First-principles data

Q: What does DFT-r2SCAN give for Cs2H4AsPO8 (space group Pm)?
A: The highest Γ-point phonon frequency of the simulation cell is 3087 cm^-1.

Q: What does DFT (LDA) give for substitutional Al on the Ge site (site 2 of 5) in Ge₅Si₃ (space group #156) (1 of 20 replaced)?
A: The energy of substitution is 0.39 eV.

Q: What does DFT (LDA) give for substitutional Ga on the Be site in beta-BeO (1 of 16 replaced) (remark: doubtful: the moment doesn't fit the electron count, so bands are partly filled on this k-mesh)?
A: The total magnetization of the cell is 0.698 Bohr magnetons and the max. atomic spin moment ms is 0.185 Bohr magnetons.

Task: estimate the PBE+D3(BJ) result for neutral interstitial Se in Se (space group #152) (27 atoms per supercell, pure elements as reference).
Answer: defect formation enthalpy ΔHf 1.75 eV

Task: estimate the GLLB-SC result for zincblende ZnS (110) (7.6 Å thick film).
Answer: calculated direct band gap 4.365 eV
As measured, bulk ZnS (β, F-43m) has a band gap of 3.54 eV (300 K).

Task: estimate the PET-MAD-S 1.6 (machine-learned potential) result for neutral Ge on the Si site (next to 2 C) in Si₂CGe (space group #115) (32 atoms per supercell, pure elements as reference).
Answer: defect formation enthalpy ΔHf 0.50 eV

Q: What does DFT-PBEsol give for W₂MoGeSi₅ (space group #8)?
A: The volume per atom is 13.6 Å³ per atom.

Task: estimate the PBE+D3(BJ) result for a 2D sheet of BaBrI (remark: doubtful).
Answer: VBM depth below vacuum 7.05 eV

Q: What does DFT-HSE06 give for ScAlN₂ (112̄0) (space group #156) (6.7 Å thick film)?
A: The VBM depth below vacuum is 5.05 eV.

Q: What does MS2 give for a neutral F vacancy (site 4 of 4) in a sheet of BaPbSn2F8 (24-atom cell, from the pure elements) (remark: doubtful: it includes the strain energy of another functional's geometry)?
A: The defect formation enthalpy ΔHf is 4.82 eV.

Task: estimate the DFT-PBE result for VPtNi (110) (space group #44) (10.8 Å thick film).
Answer: density of states within about 0.2 eV of the Fermi energy 0.990 states/eV per atom

Q: What does DFT-PBEsol give for a neutral Pt interstitial in PtTe (space group R-3m) (28-atom cell, Te-rich)?
A: The defect formation enthalpy ΔHf is 1.18 eV.

Task: estimate the DFT-PBE result for the (111) surface of PtCu3 (space group Pm-3m) (10.8 Å film).
Answer: surface energy 1.36 J m⁻²

Q: What does PW91 give for the (100) surface of In2GaP3 (space group Imm2) (6.0 Å film) (remark: doubtful: it includes the strain energy of another functional's geometry)?
A: The surface energy is 0.69 J m⁻².

Task: estimate the DFT-PBE result for substitutional In on the Cd site in α-CdSO₄ (1 of 4 replaced) (remark: doubtful).
Answer: total magnetization of the cell 0.329 Bohr magnetons and max. atomic spin moment ms 0.078 Bohr magnetons

Task: estimate the HSEsol result for Pb₂SnS₂Se (112̄0) (space group #156) (4.3 Å thick film).
Answer: calculated VBM–CBM gap 2.01 eV